Computed values

complex of one oxygen vacancy and 2 hydrogen atoms near the a-Al$_2$O$_3$/a-In$_3$GaZn$_2$O$_8$ interface, distance from interface 2 into the amorphous Al$_2$O$_3$: 0.4 Å / HSE06 hybrid DFT (remark: one site in one model; the passivant doesn't stay bonded at the defect; the defect moves or rebonds away from this site; includes a wider rearrangement of the stack; its depth differs with its charge; this method missed its lab check) / (+4/+2) charge transition level above the VBM of amorphous In$_3$GaZn$_2$O$_8$ 2.03 eV
an In vacancy with added H near the interface of amorphous HfO2 on amorphous In3GaZn2O8, 3.2 Å into the amorphous In3GaZn2O8 from interface 1 / r2SCAN meta-GGA (remark: one site in one model; a metastable level in HSE06; the glass itself may hold the carrier; the same calculation in HSE06 missed its lab check) / (0/-1) charge transition level above the VBM of amorphous In$_3$GaZn$_2$O$_8$ 0.62 eV / (-1/-2) charge transition level above the VBM of amorphous In$_3$GaZn$_2$O$_8$ 0.29 eV